| Compound | Symmetry | Case | Method | Remark | Change in defect formation energy at +2% biaxial strain in the (001) plane for charge state -2, with the Fermi level at the VBM [meV] |
|---|---|---|---|---|---|
| alpha-quartz SiO2 | P3221 | Mg on Si's site next to interstitial F, in its lowest form at each charge | HSE06 | the supercell may bias an open shell's anisotropy; it may have changed its form; not checked against measurements | -227 |